DFT results

Q: What does r²SCAN give for a MgCdHg3Te5(010) slab in Imm2, No. 44 (9.2 Å thick film)?
A: The ionization potential is 5.37 eV.

Task: estimate the GGA-PBEsol result for a K2HgTe2(010) slab in C2/m, No. 12 (3.5 Å thick film).
Answer: ionization potential 4.47 eV